## monoclinic LaMgRu in C2/m
r2SCAN results
bulk modulus: 50 GPa

## orthorhombic Ba4ZnO in Cmcm, (100) surface
r2SCAN results
work function: 2.3 eV

## monoclinic Cu16In7VO32 in C2
r²SCAN+U results
density: 6.94 g/cm³
energy above competing phases: 74 meV/atom

## tetragonal Pr2NdSi2 in P4/mbm
r2SCAN results
density: 5.94 g/cm³
energy above competing phases: -3 meV/atom
states at Fermi level: 0.67 per eV per atom

## LaSnSe3 in P21/c
DD-r²SCANH with spin-orbit coupling results
excess of the least direct gap over the band gap by DD-r2SCANH: 0.20 eV

## monoclinic FeCr(PO4)2 in P21/m
r²SCAN+U results
bulk modulus: 76 GPa

## orthorhombic Bi3InO6 in Cmc21, (130) surface
r²SCAN+rVV10 results
remark: about 0.8 eV more on a face of like energy
semilocal electron affinity: 3.04 eV
semilocal ionisation energy: 5.51 eV

## Lu2In in P63/mmc
r²SCAN+rVV10 results
volume: 26 Å³ per atom

## hexagonal ThRu3Si2 in P6/mmm, (11-21) surface
r2SCAN results
work function: 4.4 eV

## monoclinic IrVO5 in C2/c, neutral point defect Vac_V
r²SCAN+U results
change of the net moment by a vacancy: 0.35 μB

## monoclinic C4O2S4 in P21/c, point defect H_i
the study of a defect in DD-RSH-CAM (with r²SCAN+rVV10's lattice and size correction) results
defect's acceptor level by DD-RSH-CAM, above the valence-band top: 2.18 eV
defect's deepest level by DD-RSH-CAM, from the nearer band edge: 2.18 eV
interstitial hydrogen's donor level below the conduction-band bottom, by DD-RSH-CAM: 2.62 eV
formation energy of interstitial H⁺ at the valence-band top, from H2 gas, by DD-RSH-CAM: -0.60 eV

## orthorhombic La3PtSn in Pnma, (001) surface
r2SCAN results
surface energy: 0.8 J/m²

## orthorhombic KCuZrS3 in Cmcm
r2SCAN results
electronic permittivity by r2SCAN: 7.24

## full-Heusler LiIrGa2
r2SCAN results
net moment: 0.0 μB per atom

## tetragonal CeNBr in P4/nmm, point defect Na_i
the study of a defect (r²SCAN, against HSE06's band edges, with one trapped carrier's self-interaction removed) results
defect's formation energy in mid-gap, under the growth that favours it: 0.39 eV
interstitial's formation energy in mid-gap, from its element: -1.08 eV

## hexagonal La5Si3 in P63/mcm
r²SCAN+rVV10 results
remark: the magnetic order is undecided
largest atomic moment: 0.20 μB
magnetisation: 0.12 T
size of the spin polarisation at Fermi level: 34 %
lead of parallel spins over the best other order: 14 meV per magnetic atom

## cubic Sc3RhO6 in Ia-3
r2SCAN results
volume: 12 Å³ per atom

## orthorhombic LiCaP in Pnma
r2SCAN results
density: 2.27 g/cm³
energy above competing phases: -80 meV/atom
cohesive energy: 3.55 eV/atom

## tetragonal Fe3AlSi2 in P4/mmm, point defect Mg_i
r2SCAN results
change of the cell's net moment with one Mg atom added: 7.57 μB

## GdFeO3-type TbVO3
r²SCAN+U results
remark: 4f moments left out
net moment: 0.0 μB per atom

## trigonal Mg3BiSb in P3m1
r2SCAN results
energy of formation: -0.4 eV per atom

## orthorhombic GaVO4 in Cmcm
r²SCAN+U results
density: 4.46 g/cm³
energy above competing phases: -14 meV/atom

## monoclinic CaSb2F8 in C2/m, (001) surface
r²SCAN+rVV10 results
ionization potential: 7.0 eV

## monoclinic IrWO6 in P21/c, neutral point defect V_O, O-rich
r2SCAN results
defect formation energy: 1.9 eV